Within r2SCAN meta-GGA, a Ga atom (bonded to 4 O and 1 H; to 4 O without the defect; 1.92 Å from the defect) at interstitial H (charge -1; as H on metal; nearest metals Zn at 1.6 Å, Ga at 1.9 Å, Ga at 2.7 Å, Zn at 2.7 Å and Zn at 3.6 Å) in amorphous indium gallium zinc oxide with an atomic ratio of In:Ga:Zn = 1:3:2 (remark: not checked against measurements; a learned potential made the glass; usually not the lowest form at this charge; without the cell's charged background, about 0.2 eV higher per unit of positive charge; with the core hole its sign may differ) is found to have an initial-state Ga 1s core-level binding energy shift relative to the Ga average in the defect-free film of -0.32 eV and a defect-induced initial-state shift in the Ga 1s binding energy of the same atom of -0.32 eV.